First-principles data

AlN(0001), with three F for every four top Al atoms, N atom (bonded to 2 C and Si, and to Al of the surface) of intact adsorbed SiMe3(NMe2), coverage 1.00 per nm² / HSE06 ΔSCF on r2SCAN+rVV10 geometries (remark: not checked against measurements; the slab has an unscreened polarization field; a bond of the surface opens) / core-level N 1s binding-energy shift (relative to N bonded to 2 C and Si in gaseous SiMe3(NMe2)) 1.90 eV
bare β-Si3N4(0001), N atom (bonded to H, C and Si, and to Si of the surface; donating an H bond to N; N-C 1.56 Å, N-Si 1.93 Å, N-surface Si 1.86 Å) of intact adsorbed SiH2(NHtBu)2, coverage 0.67 per nm² / r2SCAN ΔSCF on r2SCAN+rVV10 geometries (remark: not checked against measurements; the surface is metastable, as it has a lower form; partly dissociated, with a bond stretched by over 18%; at best metastable, as a reacted form is lower) / core-level N 1s binding-energy shift (relative to N bonded to H, C and Si in gaseous SiH2(NHtBu)2) 1.18 eV / initial-state part of the N 1s shift (relative to N bonded to H, C and Si in gaseous SiH2(NHtBu)2) 2.68 eV / final-state (screening) part of the N 1s shift (relative to N bonded to H, C and Si in gaseous SiH2(NHtBu)2) -1.50 eV
nitrided SiO2 on the (0001) and (000-1) faces of 4H-SiC, N atom (bonded to 3 Si at 1.72 to 1.73 Å; 4.5 Å from the defect's centre; 1.0 Å into the amorphous SiO2 from the interface at the Si face (0001) of 4H-SiC) at an O vacancy (charge 0; 3.9 Å into the amorphous SiO2 from the interface at the Si face (0001) of 4H-SiC) in a stack / HSE06 ΔSCF (remark: atoms' shifts narrowly missed their lab check; one small model of the interface) / core-level N 1s binding-energy shift (relative to the same atom without the defect) -0.03 eV
hydroxylated monoclinic ZrO2(-111), with 4.5 bridging OH per nm², N atom (in C11H24HfN3; bonded to H, 2 C and Hf; donating an H bond to O) of reacted HfCp(NMe2)3 (turned into C11H24HfN3 (with H from the slab, on O)), coverage 0.75 per nm² / r2SCAN ΔSCF on r2SCAN+rVV10 geometries (remark: not checked against measurements; other products may be lower) / core-level N 1s binding-energy shift (relative to N bonded to 2 C and Hf in gaseous HfCp(NMe2)3, a mean over 3 such atoms) 1.04 eV / initial-state part of the N 1s shift (relative to N bonded to 2 C and Hf in gaseous HfCp(NMe2)3, a mean over 3 such atoms) 1.52 eV / final-state (screening) part of the N 1s shift (relative to N bonded to 2 C and Hf in gaseous HfCp(NMe2)3, a mean over 3 such atoms) -0.48 eV
hexagonal La2O3 [P-3m1], F on O's site next to N on O's site, charge -2, on the O site with 6 La at 2.73 Å and the O site with 4 La at 2.37 to 2.45 Å, atom: N with 4 La at 2.26 to 2.44 Å, part of the defect / HSE06 ΔSCF on r2SCAN geometries (remark: such values missed their lab check) / core-level N 1s binding-energy shift (relative to N on O's site at charge -1) -0.32 eV
hydroxylated m-HfO2(-111) with 2.3 terminal OH, 2.3 bridging OH and 2.3 H2O per nm², N atom (bonded to 2 C, and to Hf of the surface) of intact adsorbed pyridine, coverage 0.76 per nm² / PBEsol ΔSCF on r2SCAN+rVV10 geometries (remark: not checked against measurements) / core-level N 1s binding-energy shift (relative to N bonded to 2 C in gaseous pyridine) 0.27 eV
dried amorphous SiO2, with strained, exposed Si and 1.4 free OH per nm², N atom (bonded to 2 C and Hf) of intact adsorbed HfCp(NMe2)3, coverage 0.69 per nm² / HSE06 ΔSCF on r2SCAN+rVV10 geometries (remark: not checked against measurements; one small patch, and a learned potential made the glass; the surface is metastable, as it has a lower form; partly dissociated, with a bond stretched by over 18%) / core-level N 1s binding-energy shift (relative to N bonded to 2 C and Hf in gaseous HfCp(NMe2)3, a mean over 3 such atoms) 1.46 eV
monoclinic HfO2(010) between TiN(001) electrodes with 7.5 more O per nm², N atom (bonded to 1 N at 1.40 Å and 3 Ti at 2.00 to 2.08 Å; bonded to the added N; in the electrode's outer plane) at interstitial N (in the electrode's outer plane) in a stack / LAK ΔSCF on r2SCAN geometries (remark: atoms' shifts narrowly missed their lab check; one small model of the interface; includes a wider rearrangement of the stack) / core-level N 1s binding-energy shift (relative to the same atom without the defect) 1.20 eV
GaN with Si3N4 films on its polar faces, N atom (bonded to 3 Si at 1.79 to 1.82 Å; 2.4 Å from the defect's centre; 5.0 Å into the amorphous Si3N4 from the interface at the Ga face (0001) of GaN) at an N vacancy (charge -1; 3.7 Å into the amorphous Si3N4 from the interface at the Ga face (0001) of GaN) in a stack / PBEsol ΔSCF on HSE06 geometries (remark: atoms' shifts narrowly missed their lab check; one small model of the interface; includes a wider rearrangement of the stack; atoms move off their sites; a lower structure may be missing) / core-level N 1s binding-energy shift (relative to the same atom without the defect) -0.30 eV / initial-state part of the N 1s shift (relative to the same atom without the defect) -0.04 eV / final-state (screening) part of the N 1s shift (relative to the same atom without the defect) -0.26 eV
hydroxyl-terminated α-Al2O3(0001) at a bridging OH coverage of 15.3 nm⁻², N atom (in C7H11NZr; bonded to 2 C and Zr; accepting an H bond from O) of the adsorbed product of the step O-H* + O-Zr(C5H5)(NMe2)2* → (O)2Zr(C5H5)(NMe2)* + HNMe2 (earlier: ZrCp(NMe2)3 binds at O-H and loses NMe2 as HNMe2), coverage 0.73 per nm² / r2SCAN ΔSCF on r2SCAN+rVV10 geometries (remark: not checked against measurements; the product may have lower forms) / core-level N 1s binding-energy shift (relative to N bonded to 2 C and Zr in gaseous ZrCp(NMe2)3, a mean over 3 such atoms) -1.27 eV / initial-state part of the N 1s shift (relative to N bonded to 2 C and Zr in gaseous ZrCp(NMe2)3, a mean over 3 such atoms) -0.72 eV / final-state (screening) part of the N 1s shift (relative to N bonded to 2 C and Zr in gaseous ZrCp(NMe2)3, a mean over 3 such atoms) -0.55 eV
layer of SiO2 on top of Si3N4, N atom (bonded to 1 H at 1.01 Å, 1 P at 1.70 Å and 1 Si at 1.73 Å; bonded to the added P; 0.5 Å into the amorphous Si3N4 from the interface) at a Si dangling bond (backed by three N) with P in place of the Si (charge 0; 2.1 Å into the amorphous Si3N4 from the interface) in a stack / r2SCAN ΔSCF on HSE06 geometries (remark: atoms' shifts narrowly missed their lab check; one small model of the interface) / core-level N 1s binding-energy shift (relative to the mean line inside the amorphous Si3N4 without the defect) 1.13 eV
pristine Rh(111), N atom (in CH3N; bonded to C, and to 3 Rh of the surface) of the adsorbed product of the step NMe2* → NMe* + CH3* (earlier: NMe2 is adsorbed alone), coverage 1.01 per nm² / RPBE ΔSCF on r2SCAN+rVV10 geometries (remark: not checked against measurements; the product may have lower forms) / core-level N 1s binding-energy shift (relative to N bonded to H and 2 C in gaseous HNMe2, after adding the adsorbate-free surface's work function) -1.78 eV
amorphous Ta2O5 with 4.7 OH groups/nm², N atom (in C8H20N2OTa; bonded to C and Ta) of the adsorbed product of the step O-Ta(NtBu)(NEt2)2* + H2O → O-Ta(NtBu)(NEt2)(OH)* + HNEt2 (earlier: Ta(NtBu)(NEt2)3 binds at O-H and loses NEt2 as HNEt2), coverage 0.79 per nm² / HSE06 ΔSCF on r2SCAN+rVV10 geometries (remark: not checked against measurements; one small patch, and a learned potential made the glass; the surface is metastable, as it has a lower form; the product may have lower forms) / core-level N 1s binding-energy shift (relative to N bonded to C and Ta in gaseous Ta(NtBu)(NEt2)3) 0.11 eV
amorphous InGaZnO4 with 6.9 OH per nm², N atom (in C4H12HfN2; bonded to 2 C and Hf) of the adsorbed product of the step O-H* + O-Hf(NMe2)3* → (O)2Hf(NMe2)2* + HNMe2 (earlier: Hf(NMe2)4 binds at O-H and loses NMe2 as HNMe2), coverage 0.86 per nm² / r2SCAN ΔSCF on r2SCAN+rVV10 geometries (remark: not checked against measurements; one small patch, and a learned potential made the glass; the surface is metastable, as it has a lower form; the product may have lower forms) / core-level N 1s binding-energy shift (relative to N bonded to 2 C and Hf in gaseous Hf(NMe2)4) -0.70 eV / initial-state part of the N 1s shift (relative to N bonded to 2 C and Hf in gaseous Hf(NMe2)4) 0.13 eV / final-state (screening) part of the N 1s shift (relative to N bonded to 2 C and Hf in gaseous Hf(NMe2)4) -0.83 eV
bare Co(0001), N atom (bonded to 3 Co of the surface) of adsorbed atomic N, coverage 1.19 per nm² / r2SCAN ΔSCF on r2SCAN+rVV10 geometries (remark: not checked against measurements) / core-level N 1s binding-energy shift (relative to N bonded to 3 H in gaseous NH3, after adding the adsorbate-free surface's work function) -4.30 eV / initial-state part of the N 1s shift (relative to N bonded to 3 H in gaseous NH3, after adding the adsorbate-free surface's work function) 1.86 eV / final-state (screening) part of the N 1s shift (relative to N bonded to 3 H in gaseous NH3, after adding the adsorbate-free surface's work function) -6.16 eV
GaN(0001) with 75% OH and 25% H2O on the top-layer Ga sites, N atom (in C5H16NSi, which has no bond to the surface; bonded to H, 2 C and Si; donating an H bond to O) of reacted SiMe3(NMe2) (turned into C5H16NSi (with H from the slab, with no bond to the surface)), coverage 0.95 per nm² / PBEsol ΔSCF on r2SCAN+rVV10 geometries (remark: not checked against measurements; the slab has an unscreened polarization field; the surface is metastable, as it has a lower form; other products may be lower) / core-level N 1s binding-energy shift (relative to N bonded to 2 C and Si in gaseous SiMe3(NMe2)) 2.33 eV
pristine Pt(111), N atom (in NH; bonded to H, and to 3 Pt of the surface) of the adsorbed product of the step NH2* → NH* + H* (earlier: NH2 is adsorbed alone), coverage 0.94 per nm² / PBEsol ΔSCF on r2SCAN+rVV10 geometries (remark: not checked against measurements; the program warned about the relaxation's electronic state; the product may have lower forms) / core-level N 1s binding-energy shift (relative to N bonded to 3 H in gaseous NH3, after adding the adsorbate-free surface's work function) -1.38 eV
hydroxylated wurtzite ZnO(0001) with a bridging OH density of 5.6 × 10¹⁴ cm⁻², N atom (in C3H10NOSn; bonded to 2 C and Sn, and to Zn of the surface) of the adsorbed product of the step O-SnMe(NMe2)2* + H2O → O-SnMe(NMe2)(OH)* + HNMe2 (earlier: SnMe(NMe2)3 binds at O-H and loses NMe2 as HNMe2), coverage 0.92 per nm² / HSE06 ΔSCF on r2SCAN+rVV10 geometries (remark: not checked against measurements; the slab has an unscreened polarization field; the product may have lower forms) / core-level N 1s binding-energy shift (relative to N bonded to 2 C and Sn in gaseous SnMe(NMe2)3) -1.50 eV
HfSiO4 [I41/amd], N on O's site next to Si on Hf's site, charge -1, atom: N with 2 Si at 1.67 to 1.71 Å and 1 Hf at 2.23 Å, part of the defect / PBEsol ΔSCF on r2SCAN geometries (remark: such values missed their lab check) / core-level N 1s binding-energy shift (relative to N on O's site at charge -1) 0.86 eV
Si3N4 on the polar faces of Al0.25Ga0.75N, N atom (bonded to 3 Si at 1.64 to 1.70 Å; 4.6 Å from the defect's centre; 3.7 Å into the amorphous Si3N4 from the interface at the N face (000-1) of Al0.25Ga0.75N) at an N vacancy (charge +1; 0.8 Å into the Al0.25Ga0.75N from the interface at the N face (000-1) of Al0.25Ga0.75N) in a stack / HSE06 ΔSCF (remark: atoms' shifts narrowly missed their lab check; one small model of the interface; includes this model's interface dipole) / core-level N 1s binding-energy shift (relative to the mean line inside the Al0.25Ga0.75N without the defect) 0.01 eV
clean (100) surface of silicon with p(2×2) ordering of buckled dimers, N atom (in C6H18N3Ti; bonded to 2 C and Ti; one of 2 alike) of the adsorbed product of the step Ti(NMe2)4 → Ti(NMe2)3* + NMe2*, coverage 0.85 per nm² / HSE06 ΔSCF on r2SCAN+rVV10 geometries (remark: not checked against measurements; the product may have lower forms) / core-level N 1s binding-energy shift (relative to N bonded to 2 C and Ti in gaseous Ti(NMe2)4) 0.59 eV
orthorhombic Hf0.5Zr0.5O2 between TiN(111) electrodes with 5.6 more O per nm², N atom (bonded to 5 Ti at 2.01 to 2.17 Å and 1 La at 2.37 Å; bonded to the added La; 1.2 Å into the electrode from the electrode's outer plane that the polarization points towards) at La on Ti's site (0.3 Å outside the electrode's outer plane that the polarization points towards) in a stack / PBEsol ΔSCF on r2SCAN geometries (remark: atoms' shifts narrowly missed their lab check; one small model of the interface; the oxide has a head-to-head domain wall) / core-level N 1s binding-energy shift (relative to the same atom without the defect) -0.57 eV / initial-state part of the N 1s shift (relative to the same atom without the defect) -0.51 eV / final-state (screening) part of the N 1s shift (relative to the same atom without the defect) -0.06 eV
pristine Pd(111), N atom (in H6NSi3; bonded to 3 Si, and to Pd of the surface) of reacted trisilylamine (split into H6NSi3 (on Pd) and 3 × H (on Pd)), coverage 0.95 per nm² / PBEsol ΔSCF on r2SCAN+rVV10 geometries (remark: not checked against measurements; other products may be lower) / core-level N 1s binding-energy shift (relative to N bonded to 3 Si in gaseous SiH3(NSi2H6), after adding the adsorbate-free surface's work function) -1.38 eV
coherently strained Al0.25Ga0.75N on GaN(0001), N atom (bonded to 3 Ga at 1.86 to 2.02 Å and 1 Al at 1.91 Å; 3.2 Å from the defect's centre; 6.0 Å into the Al0.25Ga0.75N from the interface at the Ga face (0001) of GaN) at an N vacancy (charge +3; 6.1 Å into the Al0.25Ga0.75N from the interface at the Ga face (0001) of GaN) in a stack / PBEsol ΔSCF on HSE06 geometries (remark: atoms' shifts narrowly missed their lab check; one small model of the interface; the alloy is an ordered stand-in) / core-level N 1s binding-energy shift (relative to the same atom without the defect) 1.16 eV / initial-state part of the N 1s shift (relative to the same atom without the defect) 1.31 eV / final-state (screening) part of the N 1s shift (relative to the same atom without the defect) -0.15 eV
bare TiN(100), N atom (bonded to H and 2 C, and to Ti of the surface) of intact adsorbed HNEtMe, coverage 0.86 per nm² / r2SCAN ΔSCF on r2SCAN+rVV10 geometries (remark: not checked against measurements; the hole is probably overscreened in this small cell) / core-level N 1s binding-energy shift (relative to N bonded to H and 2 C in gaseous HNEtMe, after adding the adsorbate-free surface's work function) -0.93 eV / final-state (screening) part of the N 1s shift (relative to N bonded to H and 2 C in gaseous HNEtMe, after adding the adsorbate-free surface's work function) -2.45 eV
bare Ge(100), with buckled dimers (p(2×2)), N atom (in C2H6N; bonded to 2 C, and to Ge of the surface) of the adsorbed product of the step Ta(NMe2)5 → Ta(NMe2)4* + NMe2*, coverage 0.78 per nm² / PBEsol ΔSCF on r2SCAN+rVV10 geometries (remark: not checked against measurements; the product may have lower forms) / core-level N 1s binding-energy shift (relative to N bonded to 2 C and Ta in gaseous Ta(NMe2)5, a mean over 5 such atoms) -0.12 eV
hydroxylated bixbyite In2O3(111) surface with 3.4 bridging OH groups per nm², N atom (in C12H33HfN4; bonded to H, 2 C and Hf; donating an H bond to O) of reacted Hf(NEtMe)4 (turned into C12H33HfN4 (with H from the slab, on O)), coverage 0.56 per nm² / HSE06 ΔSCF on r2SCAN+rVV10 geometries (remark: not checked against measurements; other products may be lower) / core-level N 1s binding-energy shift (relative to N bonded to 2 C and Hf in gaseous Hf(NEtMe)4) 1.34 eV
(2×2)-O/Ru(0001) (0.25 ML, hcp hollow), N atom (bonded to 2 C and Si) of intact adsorbed SiH3(NEt2), coverage 0.99 per nm² / RPBE ΔSCF on r2SCAN+rVV10 geometries (remark: not checked against measurements; at best metastable, as a reacted form is lower; the hole is probably overscreened in this small cell) / core-level N 1s binding-energy shift (relative to N bonded to 2 C and Si in gaseous SiH3(NEt2), after adding the adsorbate-free surface's work function) -0.69 eV
HfZrO4 [Pc], N on O's site next to W on Hf's site, polar orthorhombic phase, Hf and Zr in alternate (001) planes, charge +3, on the O site with 2 Hf at 2.04 to 2.13 Å and 1 Zr at 2.17 Å, atom: N with 1 O at 1.47 Å, 1 W at 1.86 Å and 1 Zr at 2.31 Å, part of the defect / r2SCAN ΔSCF (remark: such values missed their lab check) / core-level N 1s binding-energy shift (relative to N on O's site at charge -1) 4.08 eV / initial-state part of the N 1s shift (relative to N on O's site at charge -1) 4.09 eV / final-state (screening) part of the N 1s shift (relative to N on O's site at charge -1) -0.01 eV
bare (010) face of beta-Ga2O3, N atom (in C2H6N; bonded to 2 C, and to Ga of the surface) of reacted SiH(NMe2)3 (split into C4H12N2Si (on Ga and O), H (on Ga) and C2H6N (on Ga)), coverage 0.73 per nm² / r2SCAN ΔSCF on r2SCAN+rVV10 geometries (remark: not checked against measurements; the surface is metastable, as it has a lower form; other products may be lower) / core-level N 1s binding-energy shift (relative to N bonded to 2 C and Si in gaseous SiH(NMe2)3) -0.15 eV / initial-state part of the N 1s shift (relative to N bonded to 2 C and Si in gaseous SiH(NMe2)3) 1.41 eV / final-state (screening) part of the N 1s shift (relative to N bonded to 2 C and Si in gaseous SiH(NMe2)3) -1.56 eV
pristine Ta(110), N atom (in C2H5N; bonded to 2 C, and to 3 Ta of the surface) of reacted SiMe2(NMe2)2 (split into C4H12NSi (on Ta), C2H5N (on Ta) and H (on Ta)), coverage 0.81 per nm² / RPBE ΔSCF on r2SCAN+rVV10 geometries (remark: not checked against measurements; other products may be lower) / core-level N 1s binding-energy shift (relative to N bonded to 2 C and Si in gaseous SiMe2(NMe2)2, after adding the adsorbate-free surface's work function) -0.31 eV
clean NiSi(010) slab (Miller indices referred to the Pnma cell with b shortest), N atom (bonded to 2 C and Zr, and to Si of the surface; one of 2 alike) of intact adsorbed Zr(NEtMe)4, coverage 0.44 per nm² / RPBE ΔSCF on r2SCAN+rVV10 geometries (remark: not checked against measurements; the thin slab distorts; the surface is metastable, as it has a lower form; partly dissociated, with a bond stretched by over 18%) / core-level N 1s binding-energy shift (relative to N bonded to 2 C and Zr in gaseous Zr(NEtMe)4, after adding the adsorbate-free surface's work function) 0.84 eV